DFT results

Ca3OZn (Pm-3m) / optB86b-vdW / cell volume per atom: 21.9 Å^3/atom
Pt5Zn3 (Cmmm), -2% strain applied along the [001] axis / DFT (r2SCAN) / cell volume per atom: 14.5 Å^3/atom
PtRhScSn (I-4m2) / PET-OMat-S (machine-learned potential) / cell volume per atom: 17.3 Å^3/atom
C2ClNO (P-1) / SevenNet-0+D3(BJ) (machine-learned potential) (remark: doubtful: it relaxed to a cell whose proportions differ from the given one's by over 8%) / cell volume per atom: 14.9 Å^3/atom
IrLaO6Sb (P312) / MS-B86bl / cell volume per atom: 14.2 Å^3/atom
F6LiNaZr (P312) / DFT (r2SCAN) / cell volume per atom: 12.2 Å^3/atom
MgS4Ta2 (Imm2), under an applied pressure of 16 GPa / SevenNet-0 (machine-learned potential) / cell volume per atom: 16.4 Å^3/atom
GeInP (P3m1), (0001)-plane biaxial strain: -1.5% / PET-OMat-S (machine-learned potential) / cell volume per atom: 25.1 Å^3/atom